DFT results

Compound; Case; Functional; Remark; Isotropic part of the ¹¹⁵In hyperfine interaction [MHz]; Anisotropic ¹¹⁵In hyperfine interaction constant b (A∥ = a + 2b) [MHz]
c-In₂O₃; complex formed by tin substituting for indium and magnesium substituting for indium, charge +1, spin 1/2, on the In site with 6 O at a mean 2.18 Å and the In site with 6 O at a mean 2.19 Å, about C1 symmetry, nucleus: In with 6 O at 2.16 to 2.29 Å, 2.29 Å from the atom with the most spin; DD-PBE0 on HSE06 geometries; the isotropic part lacks core polarization; -57.1; -2.07
InP; sodium substituting for indium, charge -1, spin 1/2, about C3v symmetry, nucleus: In with 4 P at 2.55 to 2.57 Å, 2.56 Å from the atom with the most spin, mean of 3 alike; HSE; the isotropic part lacks core polarization; -103; -2.75